Calculated properties

Within RPBE at r2SCAN's lattice, the Al–H complex (Al_Si–H_i) in sinoite (disilicon dinitride oxide) (charge 0, C1 symmetry, local vibrational mode: the highest of 2, mainly a stretch of N-H) is found to have a harm. freq. of 3265 cm-1.
Within r²SCAN, B on Ga's site next to Mg on Ga's site in wurtzite GaN (P63mc) (charge -1, C1 symmetry, local vibrational mode: the highest of 8) is found to have a harm. freq. of 804 cm-1, a harmonic vibrational frequency with the defect's ¹¹B replaced by ¹⁰B of 825 cm-1 and a harmonic LVM frequency for ¹⁵N instead of ¹⁴N at one nitrogen located 1.59 Å from the defect boron of 801 cm-1.
The C–C complex (CO–CO) in monoclinic zirconium(IV) oxide (charge +2, at a 3-fold site of O, C1 symmetry, local vibrational mode: the only one, mainly a stretch of C-C) was studied in r²SCAN (remark: its lab check passed, but had no case like this; the structure may be metastable in r2SCAN), where its harm. freq. equals 1913 cm-1 and its harmonic frequency with both ¹²C atoms of the defect replaced by ¹³C equals 1838 cm-1.
Within ωB97X-D3(BJ), gaseous MoClI⁺ (quartet, cation of: chloroiodomolybdenum) is found to have a harmonic wavenumber of normal mode 1 of 3 in order of increasing frequency of 66 cm-1, a harmonic wavenumber of normal mode 2 of 3 in order of increasing frequency of 292 cm-1 and a harmonic wavenumber of normal mode 3 of 3 in order of increasing frequency of 484 cm-1.
Within GGA-PBEsol, the band of the Si-O stretch of OH bonded to Si (mixed with the bend of OH bonded to Si; one mode per cell) at the reacting site after the step Hf-O-H* + SiH3(NiPr2) → Hf-O-SiH3* + HNiPr2 (earlier: HfCl4 binds at O-H and loses Cl as HCl, then H2O replaces the grafted group's Cl with OH, releasing HCl (three times)) on hydroxylated (101) face of α-cristobalite SiO2 with 4.9 OH nm⁻² present as single silanols (1.6 nm² cell) (remark: such values missed their lab check in r2SCAN+rVV10; the product may have lower forms) is found to have a harm. freq. of 938 cm-1.
The band of the symmetric Si-H stretch of SiH2 bonded to C and Ge (one mode per cell) at the reacting site after the step SiH3CH3(g) → SiH2CH3* + H* (at neighbouring atoms of two dimers in one row (bare Ge and bare Ge)) on adsorbate-free Si(001)-(2x1) (2.4 nm² cell) was studied in rev-vdW-DF2 (remark: the product may have lower forms), where its harm. freq. equals 2129 cm-1.
The Ca–H complex (Ca_Hf–H_i) in monoclinic hafnium(IV) oxide (P2_1/c) (charge -1, C1 symmetry, local vibrational mode: the highest of 3, mainly a stretch of O-H) was studied in r²SCAN (remark: rough, as the stretch pulls hard on its neighbours), where its harm. freq. equals 3169 cm-1, its harmonic frequency with the defect's H replaced by D equals 2312 cm-1 and its harmonic LVM frequency with one ¹⁶O located 0.99 Å from the defect H replaced by ¹⁸O equals 3158 cm-1.
Ga on In's site next to interstitial O in bixbyite In2O3 (Ia-3) (charge +2, C1 symmetry, local vibrational mode: the highest of 2) was studied in PBEsol at r2SCAN's lattice (remark: its lab check passed, but had no case like this), where its harm. freq. equals 883 cm-1.